Q: What does r²SCAN with spin–orbit coupling give for tetragonal BaCoPdSb2 (P4/nmm)?
A: The MCA constant is 0.31 MJ/m³ and the magnetocrystalline anisotropy (MCA) is 0.23 meV per magnetic atom.

Q: What does r²SCAN with spin–orbit coupling give for YNb2Fe2 (I4/mmm)?
A: The orbital moment of Fe for c-axis magnetisation is 0.035 Bohr magnetons and the Fe orbital moment for magnetization along the a axis is 0.031 Bohr magnetons.

Task: estimate the DFT-r2SCAN result for monoclinic KHg(BC3N3)(CN) (P21/c).
Answer: principal component of the electric field gradient at the mercury site -95.2 ×10²¹ V/m² and η of the EFG at Hg 0.01

Task: estimate the r²SCAN with spin–orbit coupling result for tetragonal Hf2FeNi (P4/mmm).
Answer: MCA constant -0.059 MJ/m³ and magnetocrystalline anisotropy (MCA) -0.023 meV per magnetic atom

Task: estimate the DFT-r2SCAN result for monoclinic Ba4Ag3Au (Pm).
Answer: principal component of the electric field gradient at the gold site 13.3 ×10²¹ V/m², η of the EFG at Au 0.43, Au NQCC (absolute value) 176 MHz and highest NQR transition frequency for Au 90.7 MHz

Task: estimate the DFT-HSE06 result for Si at the Al position paired with a vacancy on the O sublattice (Si_Al–V_O) in theta-alumina (C2/m) (remark: Si_Al–v_O(+3) is lower with its parts further apart).
Answer: total magnetisation (charge state +3) 0 Bohr magnetons

Task: estimate the DFT-r2SCAN result for the 197Au Mössbauer spectrum of rhombohedral GdAu3Al7 (R-3c).
Answer: quadrupole splitting (QS) at the Au site -0.72 mm/s and principal component of the electric field gradient at the gold site -6.14 ×10²¹ V/m²

Task: estimate the r²SCAN with HSE06 band edges result for C on N's site in Sr2TaN3 (C2/c) (site 4e at 0 0.58 0.25).
Answer: number of unpaired electrons in the +2 charge state 1

Task: estimate the DFT-r2SCAN result for the 197Au Mössbauer spectrum of orthorhombic Sc3AuSi3 (Pnma).
Answer: quadrupole splitting (QS) at the Au site 0.65 mm/s, principal component of the electric field gradient at the gold site 6.00 ×10²¹ V/m² and η of the EFG at Au 0.37

Q: What does r²SCAN with spin–orbit coupling give for holes in orthorhombic BaSr3Ge2 (Pmc21) (remark: The undoped crystal's own electrons and holes change the coefficient by 10 μV/K or more up to 10¹⁸ per cm³ at 600 K and up to 10¹⁹ at 900 K, and the second set's often at heavier doping and lower temperature too. Those values, of which some even have their sign reversed, hang on the gap, and on giving electrons and holes the same relaxation time. r2SCAN usually makes a gap too narrow. HSE06 gives these bands a gap of 0.54 eV)?
A: The maximum power factor per unit relaxation time (PF/τ) at 900 K is 18 ×10¹⁰ W/(m K² s).

Task: estimate the DFT-r2SCAN result for monoclinic NaCl2F8 (C2/c).
Answer: distance between the nearest chlorine and fluorine atoms 1.70 Å and distance between the nearest sodium and fluorine atoms 2.30 Å

Task: estimate the DFT-r2SCAN result for orthorhombic VCoRuIr (Pmmm).
Answer: principal component of the electric field gradient at the iridium site 9.24 ×10²¹ V/m², η of the EFG at Ir 0.50, Ir NQCC (absolute value) 182 MHz and highest NQR transition frequency for Ir 94.9 MHz

Task: estimate the r²SCAN with HSE06 band edges result for La at the Ba position (La_Ba) in hexagonal Ba4Nb2O9 (P63/m) (2b position, fractional coordinates 0, 0, 0, optimal growth conditions for forming the defect).
Answer: defect formation energy E^f for a mid-gap Fermi level -0.72 eV

Q: What does r²SCAN+rVV10 with HSE06 band edges give for K on Ba's site in Ba2GaGeN (P21/m) (site 2e at 0.19 0.25 0.38, in the growth that favours it most)?
A: The defect formation energy at the valence band maximum (q = 0) is 0.92 eV and the defect formation energy at the valence band maximum (q = -1) is 0.93 eV.

Task: estimate the r²SCAN+U result for NaCoPO4 (P21/c) (at 300 K).
Answer: lattice thermal conductivity along the a axis within a single 100 nm grain 1.6 W m⁻¹ K⁻¹, grain-interior phonon thermal conductivity parallel to b at 100 nm grain size 1.8 W m⁻¹ K⁻¹ and c-axis lattice thermal conductivity of a single 100 nm grain 2.0 W m⁻¹ K⁻¹

Q: What does DFT-r2SCAN give for Zr2RhPt (Amm2)?
A: The principal component of the electric field gradient at the platinum site is 24.2 ×10²¹ V/m² and the η of the EFG at Pt is 0.00.

Task: estimate the DFT-r2SCAN result for hexagonal MnAuGa (P-6m2).
Answer: Au NQCC (absolute value) 197 MHz and highest NQR transition frequency for Au 98.3 MHz

Task: estimate the DFT-r2SCAN result for the 193Ir Mössbauer spectrum of monoclinic IrCuGa3 (C2/m).
Answer: quadrupole splitting (QS) at the Ir site 0.93 mm/s, principal component of the electric field gradient at the iridium site 6.05 ×10²¹ V/m² and η of the EFG at Ir 0.04

Task: estimate the r²SCAN+rVV10 and r²SCAN result for hexagonal KZnSb (P-6m2).
Answer: hole polaron effective mass 0.38 mₑ

Q: What does r²SCAN+rVV10 give for CaLaAuSe3 (Cmcm)?
A: The principal component of the electric field gradient at the gold site is 10.9 ×10²¹ V/m², the η of the EFG at Au is 0.81, the Au NQCC (absolute value) is 144 MHz and the highest NQR transition frequency for Au is 79.7 MHz.

Task: estimate the DFT-r2SCAN result for a-Sr0.8Ge0.2O1.2 deposited on 4H-SiC (remark: a learned potential made the glass).
Answer: insulator density 4.337 g/cm3 and insulator's high-frequency relative permittivity ε_∞ 3.084

Q: What does HSE06 with spin–orbit coupling give for hexagonal W3MoTe2Se6 (P-6m2)?
A: The ratio of c-axis electrical conductivity to relaxation time at 600 K without doping is 4.6e-05 ×10¹⁸ per Ω m s and the ratio of c-axis electrical conductivity to relaxation time at 900 K without doping is 0.0023 ×10¹⁸ per Ω m s.

Q: What does DFT-r2SCAN give for amorphous Al0.9Si0.1O1.55 on Ge (remark: a learned potential made the glass; this method failed its lab check)?
A: The insulator density is 2.859 g/cm3 and the insulator's high-frequency relative permittivity ε_∞ is 2.587.

Q: What does r²SCAN+rVV10 with HSE06 band edges give for a native Hg interstitial (Hg_i) in cubic MgHg3Se4 (P-43m) (at the chemical potential limit most favorable to the defect) (remark: further charges may be stable)?
A: The defect formation energy E^f for a mid-gap Fermi level is 0.05 eV.